Computed values

r2SCAN meta-GGA gives a Cl_O center (site 2 of 3) in NaLi2AsO4 (Pmn2_1, No. 31) (site fraction 1/16) a substitution energy of 2.96 eV.